Computed values

compound; symmetry; case; functional; remark; result; measured
TiW4Se10; P-3m1; -; r²SCAN+rVV10; -; "ρ 8.304 g/cm^3; mean distance to the closest neighbouring atom 2.545 Å; cell parameter a 3.378 Å; unit-cell edge length c 31.83 Å; ⟨dNN⟩ (Ti site, 6-fold coordination) 2.518 Å"; -
He; P63/mmc; -; r²SCAN+D3(BJ); doubtful; "ρ 0.449 g/cm^3; mean distance to the closest neighbouring atom 2.754 Å; cell parameter a 2.754 Å; unit-cell edge length c 4.505 Å; ⟨dNN⟩ (He site, 12-fold coordination) 2.756 Å"; -
Li₂Ge₂Te₃; C2/m, #12; -; HSE06; -; "ρ 4.440 g/cm^3; mean distance to the closest neighbouring atom 2.713 Å; cell parameter a 14.31 Å; unit cell dimension b 4.363 Å; unit-cell edge length c 7.295 Å; β (conventional cell) 117.1 deg"; -
Ag₈In; I4/mmm, #139; -; r²SCAN; -; "ρ 10.14 g/cm^3; mean distance to the closest neighbouring atom 2.884 Å; cell parameter a 8.718 Å; unit-cell edge length c 4.213 Å; ⟨dNN⟩ (In site, 12-fold coordination) 2.947 Å"; -
ScAgSi; P6̄2m, #189; -; r²SCAN; -; "ρ 5.667 g/cm^3; mean distance to the closest neighbouring atom 2.666 Å; cell parameter a 6.761 Å; unit-cell edge length c 4.016 Å; ⟨dNN⟩ (Sc site, 15-fold coordination) 3.134 Å"; -
rock-salt SrO; Fm-3m; +1% biaxial strain in the (110) plane; HSE06; -; "ρ 4.923 g/cm^3; mean distance to the closest neighbouring atom 2.588 Å; minimum first-shell distance around O 2.588 Å; longest O bond length in the first coordination shell 2.609 Å; lattice strain Δd/d0 of the (110) planes -0.607 %"; unstrained SrO (cubic, Fm-3m): density = 5.1 g/cm³ (298 K)
Zn₂Cd₂S₃Se; P4/mmm, #123; -; r²SCAN; -; "ρ 5.761 g/cm^3; mean distance to the closest neighbouring atom 2.665 Å; cell parameter a 5.331 Å; unit-cell edge length c 5.383 Å; ⟨dNN⟩ (Zn site, 6-fold coordination) 2.674 Å"; -
magnesium scandium sulfide; R3̄m, #166; -; HSE06+D3; -; "ρ 2.401 g/cm^3; mean distance to the closest neighbouring atom 2.419 Å; cell parameter a 3.985 Å; unit-cell edge length c 36.58 Å; ⟨dNN⟩ (Sc site, 4-fold coordination) 2.439 Å"; -
KCd2Hg2P3; R-3m; -; r²SCAN; -; "ρ 6.295 g/cm^3; mean distance to the closest neighbouring atom 2.690 Å; cell parameter a 4.360 Å; unit-cell edge length c 36.43 Å; d_avg (P site to first-shell neighbours) 2.640 Å"; -
Pb₃CdS₃Se; R3m, #160; -; r²SCAN; -; "ρ 7.370 g/cm^3; mean distance to the closest neighbouring atom 2.918 Å; cell parameter a 4.165 Å; unit-cell edge length c 40.90 Å; ⟨dNN⟩ (Cd site, 6-fold coordination) 2.801 Å"; -
CsNaHgBi; R3m, #160; -; r²SCAN; -; "ρ 5.689 g/cm^3; mean distance to the closest neighbouring atom 3.342 Å; cell parameter a 5.311 Å; unit-cell edge length c 20.27 Å; ⟨dNN⟩ (Hg site, 6-fold coordination) 3.218 Å"; -
TiNbO₄; I4̄m2, #119; -; r²SCAN; -; "ρ 4.570 g/cm^3; mean distance to the closest neighbouring atom 1.997 Å; cell parameter a 3.905 Å; unit-cell edge length c 9.757 Å; ⟨dNN⟩ (Ti site, 6-fold coordination) 2.010 Å"; -
In4Al3P6Sb; R3m; -; r²SCAN; -; "ρ 4.075 g/cm^3; mean distance to the closest neighbouring atom 2.475 Å; cell parameter a 4.114 Å; unit-cell edge length c 70.71 Å; ⟨dNN⟩ (Al site, 4-fold coordination) 2.497 Å"; -
Hg₇S₆Te; R3̄m, #166; -; r²SCAN; -; "ρ 9.236 g/cm^3; mean distance to the closest neighbouring atom 2.766 Å; cell parameter a 3.958 Å; unit-cell edge length c 68.53 Å; ⟨dNN⟩ (Hg site, 6-fold coordination) 2.811 Å"; -
Ca₂Al₂Te₅; P3̄m1, #164; -; HSE06+D3; -; "ρ 4.318 g/cm^3; mean distance to the closest neighbouring atom 2.751 Å; cell parameter a 4.330 Å; unit-cell edge length c 18.29 Å; d_avg (Te site to first-shell neighbours) 2.875 Å"; -
La₅YSe₄; I4/m, #87; -; r²SCAN; -; "ρ 6.096 g/cm^3; mean distance to the closest neighbouring atom 3.008 Å; cell parameter a 9.825 Å; unit-cell edge length c 6.205 Å; ⟨dNN⟩ (Y site, 6-fold coordination) 3.172 Å"; -